Calculated properties

Compound  Space group  Case  Functional  Remark  Result
the first intermediate in the aqueous cleavage of the Si-O bond of SiF3-OH by water (helped by H3PO4)  -  3 further explicit waters, etchant at 1 mol/L, associative path; at this point: adduct  ωB97M-V/SMD//B3LYP-D4  -  Wiberg bond index of the Si–O bond to the leaving group 0.71; charge of the central Si in Knizia's intrinsic atomic orbital scheme 2.04 e; q_IAO(leaving O) -0.88 e
Er-doped monoclinic Hf₀.₅Zr₀.₅O₂ (P21/c) with Er on 6.25% of cation sites and charge-compensating vacancies on 1.56% of O sites  -  clamped to the polar phase's (111) plane at +2% biaxial strain, in its own lowest orientation, one quasi-random Hf15Zr15Er2O63 cell  r²SCAN+rVV10  not checked against measurements  relative energy (polar Pca2_1 film = 0) -0.6 meV per formula unit
Te1 Zn1  F4̄3m, no. 216  in shear on (111) along [-1-12], other stresses relaxed  r²SCAN  -  lowest phonon frequency at 31.5% shear strain (small-supercell wavevectors, translational modes excluded, negative if imaginary) 0.84 THz
bare (001) face of beta-phase Mo₂N  -  etch step CF4(g) → CF3 (on 3 Mo) + F (on 1 Mo) (CF4 breaking its C-F bond), 1.44 nm² cell  r²SCAN+rVV10  not checked against measurements; its electronic state is in doubt; r2SCAN+rVV10's magnetism here may be an artefact; the surface is metastable, as it has a lower form  E(TS) − E(adsorbed state) 0.99 eV; transition-state energy relative to the separated reactants 0.69 eV; reverse activation barrier, E_a,rev 3.39 eV; overall energy barrier (largest energy rise from any state to any later state) 0.99 eV
amorphous indium zinc oxide with an atomic In:Zn ratio of 1:5  -  O atom (bonded to 4 Zn at 1.91 to 2.14 Å), defect-free, quenched sample 4  HSE06 on r²SCAN geometries  such values missed their lab check; a learned potential made the glass  C_Q (e²qQ/h) of ¹⁷O -2.22 MHz
alpha-Al₂O₃  R3̄c, no. 167  Oᵢ-Hf(Al) associate, in its lowest form at each charge  HSE06  not checked against measurements  ΔE^f (q = -1, E_F = E_v, hydrostatic, ΔV/V_0 = -1.5%) 446 meV; ΔE^f (q = -1, E_F = E_v, hydrostatic, ΔV/V_0 = +1.5%) -435 meV; ΔE_form (-2% biaxial strain, (001) plane, q = -1, E_F at VBM) 917 meV; ΔE_form (+2% biaxial strain, (001) plane, q = -1, E_F at VBM) -1120 meV; strain-induced shift in formation energy for the lowest-energy defect orientation, uniaxial stress along [100], -1% strain, q = -1, E_F = E_VBM 123 meV; strain-induced shift in formation energy for the lowest-energy defect orientation, uniaxial stress along [100], +1% strain, q = -1, E_F = E_VBM -249 meV
amorphous indium zinc oxide with an atomic In:Zn ratio of 1:3  -  O atom (bonded to 4 Zn; 3.81 Å from the defect) at an O vacancy (charge 0; the missing O was bonded to 2 In and 2 Zn; nearest metals Zn at 1.8 Å, In at 2.2 Å, In at 2.2 Å, Zn at 2.4 Å and Zn at 3.1 Å)  LAK on r²SCAN geometries  such values missed their lab check; a learned potential made the glass; it may ionize in a larger cell  C_Q (e²qQ/h) of ¹⁷O -1.77 MHz
α-cristobalite SiO₂(101) slab terminated by 2.4 Me3SiO and 2.4 OH groups per nm² of surface  -  P atom (in a molecule with no bond to the surface; bonded to 3 O and C) of intact adsorbed BuPO3H2, coverage 0.61 per nm²  r²SCAN ΔSCF on r²SCAN+rVV10 geometries  not checked against measurements; one of several forms of this termination  core-level P 2p3/2 binding-energy shift (relative to P bonded to 3 O and C in gaseous BuPO3H2) -1.01 eV; initial-state part of the P 2p3/2 shift (relative to P bonded to 3 O and C in gaseous BuPO3H2) -0.05 eV; final-state (screening) part of the P 2p3/2 shift (relative to P bonded to 3 O and C in gaseous BuPO3H2) -0.96 eV
monoclinic HfO₂  -  Ta(Hf)-N(O) associate, on the O site with 4 Hf neighbours at a mean 2.20 Å, net spin 1 μB at charge +1 and 0 μB at charge 0, in a metastable form at charge +1  HSE06  one charge is never the lowest (negative U); such values missed their lab check  Franck–Condon energy E_FC in final charge state +1, from the ground-state geometry of initial charge state 0 1.14 eV; Huang-Rhys parameter for charge state +1, from the relaxed geometry of charge state 0 36; effective vibrational quantum ħΩ at charge +1 along the generalized coordinate Q between charge states +1 and 0 27 meV; Franck–Condon energy E_FC in final charge state 0, from the ground-state geometry of initial charge state +1 1.30 eV; Huang-Rhys parameter for charge state 0, from the relaxed geometry of charge state +1 37; effective vibrational quantum ħΩ at charge 0 along the generalized coordinate Q between charge states +1 and 0 31 meV
the aqueous cleavage of the Si-O bond of Si(OSiH3)2(OH)-OH (a cluster model of SiO2) by two HF  -  3 further explicit waters, etchant at 1 mol/L, its parts already together, associative path  ωB97M-V/SMD//B3LYP-D4  this method missed its lab check; the change with temperature is unreliable  Gibbs free energy of activation ΔG‡ at 80 °C for the greatest climb from the reactants or any previously reached minimum 72.5 kJ/mol; log10 k (Eyring, per bond, k in s⁻¹, 80 °C, 1 M preassociated etchant) 2.1
hydroxylated monoclinic ZrO2(-111), with 4.5 bridging OH per nm²  -  C atom (bonded to H, O and C, and to O of the surface) of intact adsorbed benzaldehyde, coverage 0.75 per nm²  r²SCAN+rVV10  a bond of the surface opens  C-H bond distance 1.10 angstrom; C-O bond distance 1.33 angstrom; bonded C–C distance 1.52 angstrom; C–O(surf) bond length 1.51 angstrom; perpendicular height above the outermost heavy atom of the adsorbate-free substrate 1.3 angstrom
clean, distorted cubic TaN(100) surface  -  O atom (bonded to C and Si) of intact adsorbed Si(OEt)4, coverage 0.65 per nm²  PBEsol ΔSCF on r²SCAN+rVV10 geometries  its lab check passed, but had no case like this; the thin slab distorts; the surface is metastable, as it has a lower form; the slab is probably too thin, so it may be 0.4 eV off; the hole is probably overscreened in this small cell  O 1s core-level binding energy relative to E_F (calibrated against one experimental peak) 533.40 eV
Mg1 O1  Fm3̄m, no. 225  B(Mg), net spin 0 μB at charge +1 and 1 μB at charge 0  r²SCAN  from an extrapolated curve; such values missed their lab check  Franck–Condon energy E_FC in final charge state 0, from the ground-state geometry of initial charge state +1 1.79 eV; Huang-Rhys parameter for charge state 0, from the relaxed geometry of charge state +1 23
cubic Y₂O₃  Ia3̄, no. 206  V(O)-Zr(Y) associate, charge 0, spin 1/2, on the Y site with 6 O at a mean 2.28 Å, about C1 symmetry, nucleus: Y with 5 O at 2.23 to 2.32 Å, 4.3 Å from the atom with the most spin  DD-PBE0 on HSE06 geometries  -  atomic spin population (Voronoi partitioning) 0.082 electrons
HI on the Al-terminated (100) surface of NiAl  -  -  rev-vdW-DF2  some starts fell apart, so it may be short-lived  intra-adsorbate I–H bond length 1.67 angstrom
clean (110) facet of RuAl  -  ordered monolayer of the phosphonic acid C6H7O3P (R-PO(OH)2 → RPO3H* + ½ H2, R = phenyl)  rev-vdW-DF2  not checked against measurements; r2SCAN+rVV10's magnetism here may be an artefact; a small difference, which magnifies errors; at one density or more, a ring has leant over, and binds through its carbons  differential reaction energy per molecule from 3.19 to 3.99 molecules/nm² (negative = favorable) -1.6 eV
zinc blende GaP  -  Si(Ga)-O(P) associate, charge 0, Cs symmetry, atom: the defect's O, with 1 Si and 1 Ga as neighbours  r²SCAN  -  Einstein frequency along the stiffest axis (all other atoms fixed) 743 cm-1; Einstein-oscillator wavenumber ν̃_E for one atom vibrating along its second-stiffest axis in an otherwise rigid lattice 273 cm-1; ν̃_E (softest axis, all other atoms fixed) 217 cm-1
aqueous H₃PO₄ attack breaking the Si-O bond of Si(CH₂OH)(OH)₂-OSiH₃ (cluster model of a low-k dielectric film or a silane monolayer)  -  3 further explicit waters, etchant at 1 mol/L, associative path  r²SCAN-D4/SMD//B3LYP-D4  this method missed its lab check; in ωB97M-V/SMD it lies below a neighboring minimum, so is no barrier from that side  G(TS1) − G(separated reactants) for Si–O formation at 25 °C 38.7 kJ/mol
amorphous multicomponent oxide with In, Ga and Zn cations in a mole ratio of 3:1:2  -  O atom (bonded to 1 In, 1 Ga and 1 Zn; 2.89 Å from the defect) at an O vacancy holding two H (charge +2; as one H on metal and a hydroxyl; the missing O was bonded to 1 In and 2 Zn; nearest metals Zn at 1.9 Å, Zn at 2.0 Å, In at 2.1 Å, In at 3.3 Å and Ga at 3.4 Å)  HSE06 on r²SCAN geometries  such values missed their lab check; a learned potential made the glass; the sign means little, as η is near 1  C_Q (e²qQ/h) of ¹⁷O -4.27 MHz
Ca-doped polar orthorhombic ZrO₂ (Pca2₁) with Ca on 6.25% of cation sites and charge-compensating vacancies on 3.12% of O sites  -  clamped to the polar phase's (001) plane at -2% biaxial strain, in its own lowest orientation, one quasi-random Zr30Ca2O62 cell  r²SCAN+rVV10  not checked against measurements  pseudocubic lattice parameter, shortest axis 4.989 angstrom; intermediate edge length of the pseudocubic cell 5.116 angstrom; longest pseudocubic axis 5.288 angstrom
ring-opening reaction of cyclo[C(C)CHCHCHCH]* to adsorbed CHCHCHCHCC over Rh(100)  -  -  harmonic transition-state theory on rev-vdW-DF2  this method missed its lab check on barriers  log10 of the forward rate constant in s⁻¹ at 200 °C 4.8; log10 of the forward rate constant in s⁻¹ at 300 °C 6.3; log10 of the forward rate constant in s⁻¹ at 400 °C 7.3; common logarithm of the rate constant of the back reaction in s⁻¹ at 300 °C 7.3
w-AlN  -  Zn(Al)-Ti(Al) associate, charge 0, atom: Ti with 4 N at 1.87 to 1.94 Å, part of the defect  HSE06 ΔSCF on r²SCAN geometries  such values missed their lab check, which had only other elements  Ti 2p binding energy minus that of titanium substituting for aluminum in charge state +1 -0.69 eV
Ca-doped polar orthorhombic HfO₂ (Pca2₁) with Ca on 6.25% of cation sites and charge-compensating vacancies on 3.12% of O sites  -  (111) film at -2% biaxial strain, one quasi-random Hf30Ca2O62 cell, uniform polarization reversal with the polar and spacer layers swapping roles  PBEsol  the same calculation in r2SCAN+rVV10 missed its lab check; real films switch at far lower fields  intrinsic switching field from the maximum slope of the energy path, forward 9.1 MV/cm; intrinsic E_c from the steepest slope of the path (backward) 5.8 MV/cm
alpha-quartz GeO₂  -  V(Ge), net spin 0 μB at charge 0 and 1 μB at charge -1, in a metastable form at charge -1  r²SCAN  one charge is never the lowest (negative U); this method missed its lab check  (−1/0) charge transition level above the VBM 4.00 eV; (−1/0) charge transition level below the CBM 0.22 eV